DFT results

compound  method  remark  result
non-crystalline Se52Ge40S8  r2SCAN with HSE06's shift  a learned potential made the glass; this method failed a lab check: Tauc gap, between like materials  computed Tauc bandgap Eg 1.36 eV
non-crystalline HfO2-Al2O3-Sc2O3 (molar ratio 79.5:15.1:5.4)  r2SCAN with HSE06's shift  a learned potential made the glass  computed Tauc bandgap Eg 5.59 eV; refractive index n at λ = 633 nm 2.010
non-crystalline Se58Ge31Ga11  r2SCAN with HSE06's shift  a learned potential made the glass; this method failed a lab check: Tauc gap, between like materials  computed Tauc bandgap Eg 1.31 eV
non-crystalline Se54Ga20Ge14Si12  r2SCAN with HSE06's shift  a learned potential made the glass; this method failed a lab check: Tauc gap, between like materials  computed Tauc bandgap Eg 1.45 eV
non-crystalline HfO2-SiO2-Al2O3 (molar ratio 56.5:38.7:4.7)  r2SCAN with HSE06's shift  a learned potential made the glass  computed Tauc bandgap Eg 5.89 eV; refractive index n at λ = 633 nm 1.828
non-crystalline Si0.79B0.21O1.43N0.31  r2SCAN with HSE06's shift  a learned potential made the glass  computed Tauc bandgap Eg 5.64 eV; refractive index n at λ = 633 nm 1.548
non-crystalline Te50Se35Ge15  r2SCAN with HSE06's shift  a learned potential made the glass; this method failed a lab check: Tauc gap, between like materials  computed Tauc bandgap Eg 1.00 eV
non-crystalline Se37Te32Si31  r2SCAN with HSE06's shift  a learned potential made the glass; this method failed a lab check: Tauc gap, between like materials  computed Tauc bandgap Eg 1.62 eV
amorphous B60Si30Zr10 oxide  r2SCAN with HSE06's shift  a learned potential made the glass  computed Tauc bandgap Eg 6.25 eV; refractive index n at λ = 633 nm 1.529
non-crystalline HfO2-Al2O3-La2O3 (molar ratio 60.1:26.6:13.3)  r2SCAN with HSE06's shift  a learned potential made the glass  computed Tauc bandgap Eg 5.72 eV; refractive index n at λ = 633 nm 1.947
non-crystalline Se69Te18Ge13  r2SCAN with HSE06's shift  a learned potential made the glass; this method failed a lab check: Tauc gap, between like materials  computed Tauc bandgap Eg 1.19 eV
non-crystalline Hf0.6La0.4O0.79N0.67  r2SCAN with HSE06's shift  a learned potential made the glass  computed Tauc bandgap Eg 3.22 eV; refractive index n at λ = 633 nm 2.382